Computed values

* α-cristobalite SiO2(101) with 4.9 single silanols per nm², adsorbed product of the step O-MoOCl3* + H2O → O-MoCl3(OH)2* (earlier: MoOCl4 binds at O-H and loses Cl as HCl), coverage 0.61 per nm²: r2SCAN on r2SCAN+rVV10 geometries (remark: the product may have lower forms) shift of the vacuum level by the adsorbate (relative to the adsorbate-free surface) -0.19 eV